DFT results

According to PBEsol on HSE06 geometries, Si-site Re (ReSi) in alpha-quartz SiO2 (+2 charge state, S = 1/2, symmetry close to C2) has a net spin on all the O atoms of 0.37 electrons, a net spin on all the Re atoms of 0.61 electrons and a net spin on all the Si atoms of 0.02 electrons.
According to HSE06, Te on O's site in α-Al2O3 [R-3c] (net spin 0 μB at charge +2 and 1 μB at charge +1) (remark: such barriers missed their lab check, and real ones can be far lower) has a classical capture barrier from the configuration-coordinate curves (electron capture at charge +2) of 1.34 eV, a Marcus capture barrier (electron capture at charge +2) of 1.14 eV, a classical capture barrier from the configuration-coordinate curves (hole capture at charge +1) of 0.76 eV and a Marcus capture barrier (hole capture at charge +1) of 0.45 eV.